Calculated properties

compound; system; method; remark; average interatomic distance in the bonds that stretch [Å]
SiO2(101) (α-cristobalite, 4.9 single silanols/nm²); "band of the O-H stretch of weakly hydrogen-bonded OH bonded to Si (the higher in wavenumber of 2 such; one mode per cell) at the reacting site after the step O-SiMe3* + MoO2Cl2 → O-MoO2Cl* + SiMe3Cl (earlier: SiMe3(NMe2) binds at O-H and loses NMe2 as HNMe2), 1.6 nm² per periodic cell"; DFT-PBEsol; the product may have lower forms; 0.978